DFT results

Co$_3$Pt$_3$Ni$_2$ in #71, (100) face, d$_{slab}$ = 3.6 Å; HSE06 hybrid DFT; magnetic moment per atom: 1.24 μB/atom
YPt$_2$Sn in #194, (10$\bar{1}$0) face, d$_{slab}$ = 3.9 Å; SOGGA (remark: doubtful: it includes the strain energy of another functional's geometry); surface energy per unit area: 1.95 J m-2
Mg$_3$NiIn$_3$Ge$_2$ in #189; OFR2; electronic density of states near the Fermi level (within about 0.2 eV): 0.249 states/eV per atom
CaPtAl in #57, neutral antisite platinum on the aluminum sublattice (PtAl), calculated in a cell of 24 atoms; BEEF-vdW; electronic density of states near the Fermi level (within about 0.4 eV): 0.436 states/eV per atom
GeSi5C5Sn in Pm, P substituting for Sn, 1 in 4; PET-OMat-S (machine-learned potential); ΔE$_{sub}$: -0.87 eV
Hf$_2$SSe$_3$ in #10, atomically thin sheet, 1-layer slab; DFT-LDA (remark: doubtful: it includes the strain energy of another functional's geometry); formation enthalpy: -1.41 eV atom⁻¹
Hf$_5$Te$_6$Se$_2$ in #12; r2SCAN meta-GGA; formation enthalpy: -1.06 eV atom⁻¹
HfMn2P2, (100) film, about 8 Å thick (on the ordered crystal's own axes); DFT (PBEsol); magnetic moment per atom: 0.34 μB/atom
HfPt$_2$S$_2$Se$_4$ in #156, neutral sulfur vacancy (VS) (next to 3 Hf), calculated in a cell of 36 atoms; r²SCAN+D3(BJ); mean outward NN displacement Δr around the defect: 0.009 Å; displacement d$_{max}$ of the most displaced host atom: 0.047 Å
SnSi$_3$Ge$_4$ in #6, neutral silicon vacancy (VSi) (site 1 of 6), 32-atom simulation cell, with respect to the elemental phases; r2SCAN meta-GGA (remark: doubtful); formation energy E$_f$: 2.27 eV
RbCo$_2$Se$_2$ in #139; HSE06 hybrid DFT; theoretical band gap: 0.00 eV
Nb$_2$Fe in #139, (100) face, d$_{slab}$ = 7.8 Å; HSE06 hybrid DFT; theoretical band gap: 0.00 eV